Calculated properties

Task: estimate the r2SCAN+rVV10 result for the band of the rock of CH2 bonded to C and N (mixed with the rock of CH3 bonded to C; the lower in wavenumber of 2 such; 2 modes per cell) at the reacting site after the step O-SiMe3* + SiH2(NEt2)2 → O-SiH2(NEt2)* + SiMe3(NEt2) (earlier: SiMe3(NMe2) binds at O-H and loses NMe2 as HNMe2) on α-cristobalite SiO2(101) with 4.9 single silanols per nm² (1.6 nm² cell) (remark: such values missed their lab check in r2SCAN+rVV10; the product may have lower forms).
Answer: harmonic frequency ω of the band's lowest-frequency mode 783 1/cm and harmonic wavenumber of the highest mode in the band 790 1/cm

Q: What does optB88-vdW//rev-vdW-DF2 give for *CH₃CHCCHCCHCH → *CH₃CCCHCCHCH + *H on the Co/Si-terminated CoSi₂(110) facet (remark: not checked against measurements)?
A: The reaction energy for separately adsorbed reactants and products is 0.84 eV.

Task: estimate the r2SCAN with semicore states result for an In atom (bonded to 6 O at 2.13 to 2.25 Å) in amorphous In-Zn oxide (In:Zn = 2:1) (defect-free, quenched sample 8) (remark: such values missed their lab check, which had only other elements; a learned potential made the glass; the sign means little, as η is near 1).
Answer: ¹¹⁵In quadrupole coupling C_Q (eQV_zz/h) 165 MHz

Q: What does PBEsol on HSE06 geometries give for Nb on Si's site in 4H-SiC [P63mc] (4H polytype, charge 0, spin 1/2, on the quasi-cubic site of Si, about C1 symmetry, nucleus: Nb with 4 C at 2.02 to 2.12 Å, part of the defect and with the most spin) (remark: transition-metal guests' couplings missed their lab check; not fully relaxed; much of the isotropic part may be the PAW potential's error; the PAW potential put a test molecule's isotropic part far off; the orbital term is left out, and may be large)?
A: The A_iso(⁹³Nb) is -60.3 MHz.

Q: What does HSE06 give for platinum incorporated on the hafnium sublattice in CdI2-type hafnium disulfide (remark: spin-orbit coupling matters here, and is left out; less sure for a partly filled d or f shell; a charge may not be stable)?
A: The (0/−) CTL above the VBM is 1.75 eV and the (0/−) CTL below the CBM is 0.11 eV.

Q: What does ωB97M-V/SMD//B3LYP-D4 give for transition state 3 for aqueous-phase rupture of the Si–N bond by HF₂⁻ in a Si(NH₂)₂F-NHSiH₃ cluster representing silicon nitride (6 further explicit waters, etchant at 1 mol/L, associative path; at this point: 2 H transfers)?
A: The WBI(Si–N_leaving) is 0.63, the IAO atomic charge at the Si centre is 1.81 e and the charge of the departing N atom in the intrinsic atomic orbital basis is -1.16 e.

Task: estimate the r2SCAN result for a Ga atom (bonded to 4 O; 3.42 Å from the defect) at an O vacancy holding one H (charge +1; as H on metal; the missing O was bonded to 1 Ga and 3 Zn; nearest metals Ga at 1.8 Å, Zn at 2.0 Å, Zn at 2.3 Å, Zn at 2.8 Å and Ga at 3.4 Å) in amorphous InGaZnO_x (In/Ga/Zn molar ratio 1/3/6) (remark: not checked against measurements; a learned potential made the glass; without the cell's charged background, about 0.2 eV higher per unit of positive charge; with the core hole its sign may differ).
Answer: initial-state Ga 1s binding energy relative to the average for gallium in the defect-free film 0.08 eV and initial-state Ga 1s core-level binding energy shift relative to the same atom in the defect-free structure 0.15 eV

Q: What does r2SCAN+rVV10 give for a surface W atom (bonded to O and 10 W, and to C of the adsorbate; 1.1 Å below the adsorbate-free surface's top heavy atom) beside reacted HCOOH (split into CH2O (on W) and O (on W)) on 0.5 ML O(3-fold hollow)/W(110)-(2×1) (areal coverage of 0.88 per square nanometer) (remark: other products may be lower)?
A: The length of the W–O bond is 2.16 Å, the smallest bond length d(W–W) is 2.61 Å, the largest bond length d(W–W) is 3.25 Å and the W–C bond length to the adsorbate is 2.10 Å.

Q: What does LAK on r2SCAN geometries give for an O atom (bonded to 1 Ga and 3 Zn at 1.89 to 2.18 Å) in amorphous InGaZnO_x (In/Ga/Zn molar ratio 2/1/3) (pristine structure from quench run 5) (remark: such values missed their lab check; a learned potential made the glass; the sign means little, as η is near 1)?
A: The ¹⁷O C_Q is -1.07 MHz.

Task: estimate the PBEsol result for B diffusion along the Σ19 (116)[1-10] symmetric tilt grain boundary in bcc Mo (remark: the same calculation in r2SCAN missed its lab check; may depend on the cell's width).
Answer: interstitial B Em ∥ [331̄] 3.21 eV

Q: What does LDA give for vacancy-compensated Ca-doped Pca2₁ HfO₂, Ca on 6.25% of cation sites and vacancies on 3.12% of O sites (in-plane lattice fixed to the polar phase's (111) plane at 0% biaxial strain, most stable orientation of this phase, one Hf₃₀Ca₂O₆₂ special quasirandom structure) (remark: not checked against measurements)?
A: The pseudocubic short-axis length is 4.982 Å, the second-longest pseudocubic lattice parameter is 5.042 Å and the long-axis lattice parameter of the pseudocubic cell is 5.186 Å.

Task: estimate the RPBE result for germanium telluride [R3m, no. 160] (polar rhombohedral structure, in compression along [10-10], other stresses relaxed) (remark: not checked against measurements; the functionals may not fail in the same way; in r2SCAN an instability sets in before the peak).
Answer: theoretical compressive strength at the first true-stress peak 3.69 GPa and compressive strain (L0 − L)/L0 at the stress peak 8 %

Q: What does r2SCAN+rVV10 give for the band of the symmetric Hf-O stretch of O bonded to Hf and three Zn (mixed with the Zn-O stretch of O bonded to Hf and three Zn; one mode per cell) at the reacting site after the step HfCl4 → HfCl3* + Cl* on adsorbate-free wurtzite ZnO(101̄0) (cell area 1.3 nm²) (remark: the product may have lower forms)?
A: The average length of the stretching bonds is 2.013 Å, the Cartesian interatomic force constant along the bond is 11.7 eV/Å² and the relative weight of the specified vibration in the band is 54 %.

Task: estimate the r2SCAN with half a core hole result for an O atom (neighbours Ga at 1.89 Å (which has 5 O), Zn at 2.04 Å (4 O), In at 2.19 Å (6 O), In at 2.32 Å (7 O)) in amorphous InGaZnO_x (In/Ga/Zn molar ratio 1/2/1) (melt-quench model no. 7, without defects, 1 eV smearing, energy calibration from the experimental ZnO peak position) (remark: such values missed their lab check; a learned potential made the glass).
Answer: E_onset (O K-edge, σ = 0.25 Mb) 531.53 eV, centre of gravity of the oxygen K-edge X-ray absorption spectrum over 528–548 eV 538.87 eV, position of the 1st of 4 absorption peaks at the O K edge 536.2 eV, position of the 2nd of 4 oxygen K-edge absorption peaks 538.8 eV, hν at O K-edge XAS peak 3 of 4 541.7 eV and oxygen K-edge absorption peak energy (4th of 4 peaks) 545.2 eV

Task: estimate the DD-PBE0 on HSE06 geometries result for mercury incorporated on the zirconium sublattice in baddeleyite (zirconia) (charge -1, spin 1/2, about C1 symmetry, nucleus: O with 2 Zr at 2.01 to 2.10 Å and 1 Hg at 2.12 Å, 2.69 Å from the atom with the most spin) (remark: this charge is never the stable one).
Answer: ¹⁷O A_iso -49.0 MHz, axial component of the ¹⁷O hyperfine tensor, (A∥ − A_iso)/2 -32.5 MHz, ¹⁷O quadrupole coupling constant -5.54 MHz and atomic spin population (Voronoi partitioning) 0.192 electrons

Task: estimate the r2SCAN result for an O atom (bonded to 3 Ga; 3.51 Å from the defect) at an O vacancy (charge 0; the missing O was bonded to 3 Ga; nearest metals Ga at 1.4 Å, Ga at 1.9 Å, Ga at 2.7 Å, Zn at 3.2 Å and Ga at 3.5 Å) in amorphous Ga-Zn oxide (Ga:Zn = 2:1) (remark: such values missed their lab check; a learned potential made the glass).
Answer: ¹⁷O C_Q 4.20 MHz and EFG asymmetry parameter η 0.62